Calculated properties

Ni2InSb [Immm]
functional: rSCAN
electronic DOS in a window of about ±0.2 eV centered on the Fermi energy: 0.515 states/eV per atom
mean Fermi velocity ⟨vF⟩: 4.888 10⁵ m/s

Al2Co5Pt [R-3m]
functional: DFT (PBE)
electronic DOS in a window of about ±0.2 eV centered on the Fermi energy: 1.048 states/eV per atom
spin polarisation in the vicinity of the Fermi level: -60.45 %
largest atomic spin magnetic moment: 1.840 Bohr magnetons

FeSe, sheet, +0.8% biaxial strain in its plane
functional: DFT (PBEsol)
remark: doubtful
electronic DOS in a window of about ±0.2 eV centered on the Fermi energy: 0.668 states/eV per atom
E(ε) − E(0): 0.724 meV atom⁻¹
average in-plane stress σ2D (+ tensile, − compressive): 0.682 N/m

ordered Ti0.5Zr0.5N [P-6m2]
functional: DFT (PBEsol)
electronic DOS in a window of about ±0.2 eV centered on the Fermi energy: 0.273 states/eV per atom
ħω_p (directional average): 4.428 eV
bare in-plane plasma frequency ωp,ab: 3.466 eV
c-axis unscreened plasma energy: 5.899 eV
direction-averaged ρλ: 14.24 10⁻¹⁶ Ω m²
basal-plane resistivity scaling figure of merit (ρ0λ): 22.96 10⁻¹⁶ Ω m²

SnInAu2Pd [P3m1]
functional: LDA (VWN)
electronic DOS in a window of about ±0.2 eV centered on the Fermi energy: 0.327 states/eV per atom

In5RhGd [P4/mmm]
functional: LAK
electronic DOS in a window of about ±0.2 eV centered on the Fermi energy: 0.268 states/eV per atom
spin polarisation in the vicinity of the Fermi level: -3.46 %
largest atomic spin magnetic moment: 6.788 Bohr magnetons

ReTiS2Se2 [P-6m2], same cell size and shape as NbReS2Se2
functional: rev-vdW-DF2
electronic DOS in a window of about ±0.2 eV centered on the Fermi energy: 0.578 states/eV per atom

CoFe [R-3m], same cell size and shape as FePd
functional: DFT (PBE)
electronic DOS in a window of about ±0.2 eV centered on the Fermi energy: 1.192 states/eV per atom
mean Fermi velocity ⟨vF⟩: 2.653 10⁵ m/s
spin polarisation in the vicinity of the Fermi level: -72.76 %
largest atomic spin magnetic moment: 2.778 Bohr magnetons
expt.: unstrained CoFe (ordered CsCl type, Pm-3m): ordered moment = 3.05 μB (for Fe, approximate)

AlCu2Ag2 [R3m], (0001) in-plane biaxial strain of +1.6%, no out-of-plane cell relaxation
functional: r2SCAN meta-GGA
electronic DOS in a window of about ±0.2 eV centered on the Fermi energy: 0.289 states/eV per atom

ZrZnH6 [R-3m]
functional: rSCAN
remark: doubtful
electronic DOS in a window of about ±0.2 eV centered on the Fermi energy: 0.032 states/eV per atom

TiC2 [P6/mmm], same cell size and shape as TiB2
functional: DFT (PBE)
electronic DOS in a window of about ±0.2 eV centered on the Fermi energy: 0.423 states/eV per atom
mean Fermi velocity ⟨vF⟩: 6.358 10⁵ m/s
direction-averaged ρλ: 5.931 10⁻¹⁶ Ω m²
basal-plane resistivity scaling figure of merit (ρ0λ): 5.725 10⁻¹⁶ Ω m²
ρλ figure of merit for c-axis transport: 6.390 10⁻¹⁶ Ω m²

Ga3Ni2 [P-3m1]
functional: DFT (PBEsol)
electronic DOS in a window of about ±0.2 eV centered on the Fermi energy: 0.290 states/eV per atom
ħω_p (directional average): 5.491 eV
bare in-plane plasma frequency ωp,ab: 5.896 eV
c-axis unscreened plasma energy: 4.576 eV
direction-averaged ρλ: 12.85 10⁻¹⁶ Ω m²
basal-plane resistivity scaling figure of merit (ρ0λ): 11.31 10⁻¹⁶ Ω m²

RuAl3Ti4 [Im-3m]
functional: DFT (PBEsol)
electronic DOS in a window of about ±0.2 eV centered on the Fermi energy: 1.204 states/eV per atom
spin polarisation in the vicinity of the Fermi level: 7.94 %
largest atomic spin magnetic moment: 0.246 Bohr magnetons

TiCrS2 [P-3m1]
functional: DFT (PBE)
remark: doubtful
electronic DOS in a window of about ±0.2 eV centered on the Fermi energy: 0.699 states/eV per atom

NiMnP [P-62m]
functional: r2SCAN meta-GGA
electronic DOS in a window of about ±0.2 eV centered on the Fermi energy: 0.587 states/eV per atom
spin polarisation in the vicinity of the Fermi level: -22.67 %
largest atomic spin magnetic moment: 3.113 Bohr magnetons

MnTiBa2Sb4 [I-4m2], strained +2.25% in shear between [110] and [001]
functional: DFT (PBE)
remark: doubtful
electronic DOS in a window of about ±0.2 eV centered on the Fermi energy: 0.523 states/eV per atom
spin polarisation in the vicinity of the Fermi level: -79.69 %
largest atomic spin magnetic moment: 3.616 Bohr magnetons
E(ε) − E(0): 1.200 meV atom⁻¹
shear stress component: 0.558 GPa